Calculated properties

r2SCAN+rVV10 gives the reaction Si-H* + Zr(NMe2)4 → Si-NMe2* + ZrH(NMe2)3 (ligand's swap with surface hydrogen) on 2×1-reconstructed Si(100) surface with each dimer atom capped by a single hydrogen atom (1.18 nm² supercell) (remark: not checked against measurements) an adsorption energy E<sub>ads</sub> of the reactant (negative = exothermic) of -0.70 eV, an energy of reaction ΔE<sub>r</sub> (reactants and products both separated) of 0.42 eV, a reaction energy from isolated reactants to adsorbed products (before desorption) of -0.62 eV and a desorption energy of the gas-phase product of 1.04 eV.

r2SCAN+rVV10 predicts that the ligand transfer O* + CF4 → O-CF3* + F*, which hands F to a top Si atom (originally bonded to 4 O) on a-SiO<sub>2</sub> with 1.4 free OH/nm² (1.45 nm² surface cell) (remark: not checked against measurements; one patch of a glass that a learned potential made; the site is in a strained three-membered ring; the surface is metastable, as it has a lower form) has an E<sub>ads</sub> before reaction (negative = bound) of -0.33 eV, an E(product) − E(separated reactants) of -1.05 eV and a reaction energy relative to the separated reactants, at the most favorable site found of -2.08 eV.